{"compound": "K2Zn3O4(110) surface", "space_group": "C2/c, monoclinic", "system": "another cut", "method": "r²SCAN+rVV10", "specific surface energy [J/m^2]": 1.1}
{"compound": "LiBaHTe(01-11) surface", "space_group": "P3m1, trigonal", "method": "r²SCAN+rVV10", "specific surface energy [J/m^2]": 0.7}
{"compound": "Pr2Ni2In(201) surface", "space_group": "P4/mbm, tetragonal", "system": "no spin", "method": "r2SCAN", "specific surface energy [J/m^2]": 1.0}
{"compound": "Hf2Si(110) surface", "space_group": "I4/mcm, tetragonal", "method": "r2SCAN", "specific surface energy [J/m^2]": 2.7}
{"compound": "LiPt(10-11) surface", "space_group": "P-6m2, hexagonal", "method": "PBE", "specific surface energy [J/m^2]": 1.3}
{"compound": "BiIrTe(100) surface", "space_group": "P2_1/c, monoclinic", "method": "r²SCAN+rVV10", "specific surface energy [J/m^2]": 0.9}
{"compound": "MgSnCl6(01-12) surface", "space_group": "R-3, rhombohedral", "method": "r²SCAN+rVV10", "specific surface energy [J/m^2]": 0.3}
{"compound": "Nb4N5(130) surface", "space_group": "I4/m, tetragonal", "method": "r2SCAN", "specific surface energy [J/m^2]": 1.4}